DFT results

| crystal | space group | system | theory | remark | result |
|---|---|---|---|---|---|
| ScCu4In | F-43m | holes | r2SCAN + SOC | The undoped crystal's own electrons and holes change the coefficient by 10 μV/K or more up to 10²¹ per cm³ at 300 K, up to 10²¹ at 600 K and up to 10²¹ at 900 K, and the second set's often at heavier doping and lower temperature too. Those values hang on the overlap, and on giving electrons and holes the same relaxation time. r2SCAN can close a real gap. HSE06 gives these bands no gap | S at carrier concentration 1e+18 cm⁻³ and T = 300 K 19 μV K⁻¹; S at carrier concentration 1e+19 cm⁻³ and T = 300 K 20 μV K⁻¹; S at carrier concentration 1e+20 cm⁻³ and T = 300 K 28 μV K⁻¹; S at carrier concentration 1e+21 cm⁻³ and T = 300 K 44 μV K⁻¹ |
| ZrRhP | Pnma | electrons | r2SCAN + SOC | The undoped crystal's own electrons and holes change the coefficient by 10 μV/K or more up to 10²⁰ per cm³ at 300 K, up to 10²⁰ at 600 K and up to 10²¹ at 900 K, and the second set's often at heavier doping and lower temperature too. Those values, of which some even have their sign reversed, hang on the overlap, and on giving electrons and holes the same relaxation time. r2SCAN can close a real gap. HSE06 gives these bands no gap | S at carrier concentration 1e+18 cm⁻³ and T = 300 K 22 μV K⁻¹; S at carrier concentration 1e+19 cm⁻³ and T = 300 K 19 μV K⁻¹; S at carrier concentration 1e+20 cm⁻³ and T = 300 K -15 μV K⁻¹; S at carrier concentration 1e+21 cm⁻³ and T = 300 K -22 μV K⁻¹ |
| half-Heusler TiNiSn | F-43m | electrons | HSE06 + SOC | - | S at carrier concentration 1e+18 cm⁻³ and T = 300 K -546 μV K⁻¹; S at carrier concentration 1e+19 cm⁻³ and T = 300 K -349 μV K⁻¹; S at carrier concentration 1e+20 cm⁻³ and T = 300 K -164 μV K⁻¹; S at carrier concentration 1e+21 cm⁻³ and T = 300 K -46 μV K⁻¹ |
| Sc4Zr3O12 | P1 | holes | r2SCAN + SOC | The holes are so heavy that they may hop rather than move in bands, which the calculation assumes | S at carrier concentration 1e+18 cm⁻³ and T = 300 K 731 μV K⁻¹; S at carrier concentration 1e+19 cm⁻³ and T = 300 K 532 μV K⁻¹; S at carrier concentration 1e+20 cm⁻³ and T = 300 K 334 μV K⁻¹; S at carrier concentration 1e+21 cm⁻³ and T = 300 K 134 μV K⁻¹ |
| Si2ON2 | Cmc21 | holes | HSE06 + SOC | - | S at carrier concentration 1e+18 cm⁻³ and T = 300 K 624 μV K⁻¹; S at carrier concentration 1e+19 cm⁻³ and T = 300 K 426 μV K⁻¹; S at carrier concentration 1e+20 cm⁻³ and T = 300 K 237 μV K⁻¹; S at carrier concentration 1e+21 cm⁻³ and T = 300 K 92 μV K⁻¹ |
| Ba(PF6)2 | P-4m2 | holes | r2SCAN + SOC | The holes are so heavy that they may hop rather than move in bands, which the calculation assumes | S at carrier concentration 1e+18 cm⁻³ and T = 300 K 817 μV K⁻¹; S at carrier concentration 1e+19 cm⁻³ and T = 300 K 618 μV K⁻¹; S at carrier concentration 1e+20 cm⁻³ and T = 300 K 420 μV K⁻¹; S at carrier concentration 1e+21 cm⁻³ and T = 300 K 220 μV K⁻¹ |
| Zr2Ni2AlSb | I-42d | electrons in the conduction band | HSE06 + SOC | - | S at carrier concentration 1e+18 cm⁻³ and T = 300 K -519 μV K⁻¹; S at carrier concentration 1e+19 cm⁻³ and T = 300 K -327 μV K⁻¹; S at carrier concentration 1e+20 cm⁻³ and T = 300 K -156 μV K⁻¹; S at carrier concentration 1e+21 cm⁻³ and T = 300 K -39 μV K⁻¹ |
| trirutile Al2TeO6 | - | electrons in the conduction band | HSE06 + SOC | - | S at carrier concentration 1e+18 cm⁻³ and T = 300 K -390 μV K⁻¹; S at carrier concentration 1e+19 cm⁻³ and T = 300 K -201 μV K⁻¹; S at carrier concentration 1e+20 cm⁻³ and T = 300 K -63 μV K⁻¹ |
| ordered Ga0.5Al0.5N | P3m1 | p-type carriers | r2SCAN + SOC | - | S at carrier concentration 1e+18 cm⁻³ and T = 300 K 624 μV K⁻¹; S at carrier concentration 1e+19 cm⁻³ and T = 300 K 426 μV K⁻¹; S at carrier concentration 1e+20 cm⁻³ and T = 300 K 235 μV K⁻¹; S at carrier concentration 1e+21 cm⁻³ and T = 300 K 92 μV K⁻¹ |
| AgHg2AlTe4 | I-42m | electrons in the conduction band | r2SCAN + SOC | The undoped crystal's own electrons and holes change the coefficient by 10 μV/K or more up to 10¹⁸ per cm³ at 600 K and up to 10¹⁸ at 900 K, and the second set's often at heavier doping and lower temperature too. Those values hang on the gap, and on giving electrons and holes the same relaxation time. r2SCAN usually makes a gap too narrow. HSE06 gives these bands a gap of 0.74 eV | S at carrier concentration 1e+18 cm⁻³ and T = 300 K -138 μV K⁻¹; S at carrier concentration 1e+19 cm⁻³ and T = 300 K -47 μV K⁻¹ |
| Ca2TiSnSi2O10 | P-1 | electrons in the conduction band | r2SCAN + SOC | The electrons are so heavy that they may hop rather than move in bands, which the calculation assumes | S at carrier concentration 1e+18 cm⁻³ and T = 300 K -756 μV K⁻¹; S at carrier concentration 1e+19 cm⁻³ and T = 300 K -558 μV K⁻¹; S at carrier concentration 1e+20 cm⁻³ and T = 300 K -359 μV K⁻¹; S at carrier concentration 1e+21 cm⁻³ and T = 300 K -152 μV K⁻¹ |
| Cd2ZnSe3 | Imm2 | electrons in the conduction band | HSE06 + SOC | - | S at carrier concentration 1e+18 cm⁻³ and T = 300 K -226 μV K⁻¹; S at carrier concentration 1e+19 cm⁻³ and T = 300 K -77 μV K⁻¹ |
| Y3AlC | Pm-3m | holes | HSE06 + SOC | - | S at carrier concentration 1e+18 cm⁻³ and T = 300 K -32 μV K⁻¹; S at carrier concentration 1e+19 cm⁻³ and T = 300 K -31 μV K⁻¹; S at carrier concentration 1e+20 cm⁻³ and T = 300 K -8 μV K⁻¹; S at carrier concentration 1e+21 cm⁻³ and T = 300 K 37 μV K⁻¹ |
| LiTa3O8 | C2/c | holes | r2SCAN + SOC | - | S at carrier concentration 1e+18 cm⁻³ and T = 300 K 636 μV K⁻¹; S at carrier concentration 1e+19 cm⁻³ and T = 300 K 439 μV K⁻¹; S at carrier concentration 1e+20 cm⁻³ and T = 300 K 248 μV K⁻¹; S at carrier concentration 1e+21 cm⁻³ and T = 300 K 100 μV K⁻¹ |
| W3MoTe2Se6 | P-6m2 | electrons | r2SCAN + SOC | The undoped crystal's own electrons and holes change the coefficient by 10 μV/K or more up to 10¹⁹ per cm³ at 900 K, and the second set's often at heavier doping and lower temperature too. Those values hang on the gap, and on giving electrons and holes the same relaxation time. r2SCAN usually makes a gap too narrow. HSE06 gives these bands a gap of 1.08 eV | S at carrier concentration 1e+18 cm⁻³ and T = 300 K -588 μV K⁻¹; S at carrier concentration 1e+19 cm⁻³ and T = 300 K -392 μV K⁻¹; S at carrier concentration 1e+20 cm⁻³ and T = 300 K -209 μV K⁻¹; S at carrier concentration 1e+21 cm⁻³ and T = 300 K -59 μV K⁻¹ |
| TiTeSe4 | Imma | holes | r2SCAN + SOC | The undoped crystal's own electrons and holes change the coefficient by 10 μV/K or more up to 10¹⁸ per cm³ at 300 K, up to 10¹⁹ at 600 K and up to 10²⁰ at 900 K, and the second set's often at heavier doping and lower temperature too. Those values hang on the gap, and on giving electrons and holes the same relaxation time. r2SCAN usually makes a gap too narrow. HSE06 gives these bands a gap of 0.45 eV | S at carrier concentration 1e+18 cm⁻³ and T = 300 K 213 μV K⁻¹; S at carrier concentration 1e+19 cm⁻³ and T = 300 K 92 μV K⁻¹; S at carrier concentration 1e+20 cm⁻³ and T = 300 K 66 μV K⁻¹ |
| LiMgPdSn-type TiFeCoAl | - | electrons in the conduction band | r2SCAN + SOC | The undoped crystal's own electrons and holes change the coefficient by 10 μV/K or more up to 10¹⁹ per cm³ at 600 K and up to 10²⁰ at 900 K, and the second set's often at heavier doping and lower temperature too. Those values, of which some even have their sign reversed, hang on the gap, and on giving electrons and holes the same relaxation time. HSE06 gives these bands a gap of 1.43 eV | S at carrier concentration 1e+18 cm⁻³ and T = 300 K -698 μV K⁻¹; S at carrier concentration 1e+19 cm⁻³ and T = 300 K -502 μV K⁻¹; S at carrier concentration 1e+20 cm⁻³ and T = 300 K -305 μV K⁻¹; S at carrier concentration 1e+21 cm⁻³ and T = 300 K -120 μV K⁻¹ |
| x-Ca2SiO4 | P21/c | electrons | HSE06 + SOC | - | S at carrier concentration 1e+18 cm⁻³ and T = 300 K -405 μV K⁻¹; S at carrier concentration 1e+19 cm⁻³ and T = 300 K -213 μV K⁻¹; S at carrier concentration 1e+20 cm⁻³ and T = 300 K -69 μV K⁻¹ |
| SrCaLaSbO6 | Pc | p-type carriers | HSE06 + SOC | The holes are so heavy that they may hop rather than move in bands, which the calculation assumes | S at carrier concentration 1e+18 cm⁻³ and T = 300 K 751 μV K⁻¹; S at carrier concentration 1e+19 cm⁻³ and T = 300 K 552 μV K⁻¹; S at carrier concentration 1e+20 cm⁻³ and T = 300 K 355 μV K⁻¹; S at carrier concentration 1e+21 cm⁻³ and T = 300 K 165 μV K⁻¹ |
| Ba2YGaTe5 | Cmc21 | electrons in the conduction band | r2SCAN + SOC | The undoped crystal's own electrons and holes change the coefficient by 10 μV/K or more up to 10¹⁸ per cm³ at 600 K and up to 10¹⁹ at 900 K, and the second set's often at heavier doping and lower temperature too. Those values hang on the gap, and on giving electrons and holes the same relaxation time. r2SCAN usually makes a gap too narrow. HSE06 gives these bands a gap of 0.82 eV | S at carrier concentration 1e+18 cm⁻³ and T = 300 K -352 μV K⁻¹; S at carrier concentration 1e+19 cm⁻³ and T = 300 K -175 μV K⁻¹; S at carrier concentration 1e+20 cm⁻³ and T = 300 K -67 μV K⁻¹ |
| LaTa3O9 | P21/m | p-type carriers | r2SCAN + SOC | The holes are so heavy that they may hop rather than move in bands, which the calculation assumes | S at carrier concentration 1e+18 cm⁻³ and T = 300 K 746 μV K⁻¹; S at carrier concentration 1e+19 cm⁻³ and T = 300 K 547 μV K⁻¹; S at carrier concentration 1e+20 cm⁻³ and T = 300 K 349 μV K⁻¹; S at carrier concentration 1e+21 cm⁻³ and T = 300 K 157 μV K⁻¹ |
| AuIrSe2 | R-3m | p-type carriers | HSE06 + SOC | - | S at carrier concentration 1e+18 cm⁻³ and T = 300 K 614 μV K⁻¹; S at carrier concentration 1e+19 cm⁻³ and T = 300 K 416 μV K⁻¹; S at carrier concentration 1e+20 cm⁻³ and T = 300 K 218 μV K⁻¹; S at carrier concentration 1e+21 cm⁻³ and T = 300 K 50 μV K⁻¹ |
| layered perovskite Li2La2Ti3O10 | - | electrons in the conduction band | HSE06 + SOC | - | S at carrier concentration 1e+18 cm⁻³ and T = 300 K -473 μV K⁻¹; S at carrier concentration 1e+19 cm⁻³ and T = 300 K -274 μV K⁻¹; S at carrier concentration 1e+20 cm⁻³ and T = 300 K -86 μV K⁻¹; S at carrier concentration 1e+21 cm⁻³ and T = 300 K -32 μV K⁻¹ |
| SnSe2 | Fd-3m | p-type carriers | r2SCAN + SOC | The undoped crystal's own electrons and holes change the coefficient by 10 μV/K or more up to 10¹⁹ per cm³ at 600 K and up to 10²⁰ at 900 K, and the second set's often at heavier doping and lower temperature too. Those values, of which some even have their sign reversed, hang on the gap, and on giving electrons and holes the same relaxation time. r2SCAN usually makes a gap too narrow. HSE06 gives these bands a gap of 0.92 eV | S at carrier concentration 1e+18 cm⁻³ and T = 300 K 712 μV K⁻¹; S at carrier concentration 1e+19 cm⁻³ and T = 300 K 514 μV K⁻¹; S at carrier concentration 1e+20 cm⁻³ and T = 300 K 317 μV K⁻¹; S at carrier concentration 1e+21 cm⁻³ and T = 300 K 128 μV K⁻¹ |